Computed values

Si3C (space group R-3m)
functional: HSE06 hybrid DFT
calculated band gap Eg: 0.00 eV

ZrPbO4 (space group Cmmm, No. 65), at the lattice parameters of ZrSnO4
functional: DFT (PBEsol)
calculated band gap Eg: 1.48 eV